Simulation summary

| compound | space group | case | theory | remark | result |
|---|---|---|---|---|---|
| Mg5Zr4(110) slab | #139 | film thickness 13.9 Å | DFT (PBEsol) | - | density of states within about 0.2 eV of the Fermi energy 1.217 states/eV per atom |
| LiCu2Si(110) slab | #225 | film thickness 6.0 Å | rMS-RPBEl | - | density of states within about 0.2 eV of the Fermi energy 0.408 states/eV per atom |
| Ge4Sb4S5Te5 | #1 | substitutional Cl impurity at the S site (Cl(S)) (site 4 of 5), 1 out of 10 | DFT-LDA | doubtful: it includes the strain energy of another functional's geometry | energy of substitution -0.13 eV |
| ZrInSeS | #160 | - | DFT-LDA | doubtful: it includes the strain energy of another functional's geometry | enthalpy of formation -1.18 eV per atom |
| Pb2Cd2SSe3 | #1 | neutral vacancy on the Cd sublattice (V(Cd)) (next to 2 S and 2 Se), 32-atom supercell | r2SCAN+rVV10 | - | calculated electronic gap between occupied and empty levels 0.700 eV |
| VMo6 | R-3m | (0001) surface, 18.8 Å film | DFT-LDA | - | calculated electronic band gap 0.00 eV |
| TiTaO4 | #13 | - | hybrid DFT (HSE06) | - | highest spin moment of any atom 0.764 μB |
| BaAg6In6 | C2/m | neutral In vacancy (site 2 of 3), 26-atom cell | DFT-LDA | - | density of states within about 0.4 eV of the Fermi energy 0.387 states/eV per atom |
| In2GaP2As(10-10) slab | #164 | film thickness 9.9 Å | DFT (r2SCAN) | - | work function φ 4.22 eV |
| disodium peroxide(010) slab | #71 | film thickness 12.1 Å | DFT (PBEsol) | - | calculated min. direct gap 1.378 eV |
| RbSiH3 | P21/m | (001) surface, 13.2 Å film | HISS+SOC | doubtful: it includes the strain energy of another functional's geometry | surface energy 0.18 J/m^2 |
| HfLi4Hg | C2/m | - | hybrid DFT (HSE06) | - | average volume per atom 18.7 Å^3/atom |